DFT results

formula & system & method & remark & O 1s binding energy shift without final-state effects, relative to the O average in the defect-free film [eV] & O 1s binding energy shift without final-state effects, relative to the same atom in the absence of the defect [eV] \\
\hline
a-InGaZnO$_{4}$ cooled at a rate of 270 × 10¹² K/s & O atom (bonded to 2 Ga and 1 Zn; 3.44 Å from the defect) at interstitial H (charge +1; as a hydroxyl; nearest metals Ga at 2.3 Å, Ga at 2.5 Å, In at 3.2 Å, Ga at 3.4 Å and In at 3.5 Å) & r2SCAN meta-GGA & not checked against measurements; a learned potential made the glass; includes a lasting rearrangement of the glass; without the cell's charged background, about 0.2 eV higher per unit of positive charge; with the core hole its sign may differ & -0.16 & 0.19 \\